Te3SeO8 [No. 2]; G0W0@r²SCAN; calculated difference between the direct and fundamental G0W0 band gaps without excitonic effects: 0.04 eV
AgZn2GaSe4 (silver zinc gallium selenide) [No. 121], temperature: 300, mass of: Ag, mass: 65.4; Boltzmann equation in the hybrid HSE06, with Ag's mass set to 65.4; wave-like tunneling fraction of κL at 300 K from the HSE06 Boltzmann transport equation with one element's atomic mass altered: 2.82 %; proportion of heat-carrying phonon scattering due to 4-phonon interactions at 300 K (Peierls-Boltzmann equation, HSE06 hybrid functional, one element assigned a different mass): 19.3 %; phonon mean free path at 50% cumulative lattice thermal conductivity at 300 K (BTE, HSE06, one element's mass changed): 94.2 nm; κ_lat(300 K) along the a axis from the BTE with HSE06 force constants and mass substitution on one element: 4.72 W m-1 K-1; HSE06 phonon thermal conductivity in the b direction at 300 K from Boltzmann transport theory with one element's mass artificially altered: 4.72 W m-1 K-1; c-axis lattice thermal conductivity κl at T = 300 K from Boltzmann transport with the HSE06 hybrid functional and a modified mass for one element: 4.68 W m-1 K-1
Sr-Zn-Bi compound SrZnBi2 [No. 139]; r²SCAN+rVV10; ρ: 8.10 g/cm^3; formation energy with respect to competing phases: 18 meV per atom; E_coh: 2.72 eV atom⁻¹; density of states at the Fermi level: 0.16 per eV per atom
ZnAl2GeN4 [No. 121]; strained cells' stresses (r²SCAN); longitudinal elastic constant supplied to AMSET: 356 GPa
CaScIn [P63/mmc]; r²SCAN; heat of formation: -0.4 eV atom⁻¹
Li12ZnNb14O42 (lithium zinc niobium oxide) [No. 1]; r²SCAN; net magnetic moment μ: 0.0 Bohr magnetons per atom
Mg-Hg-In compound MgHgIn [No. 189], (20-21) face; r²SCAN; specific surface energy: 0.5 J/m²
Cu3InTe4 (copper indium telluride) [No. 115]; r²SCAN+rVV10; incompressibility: 58 GPa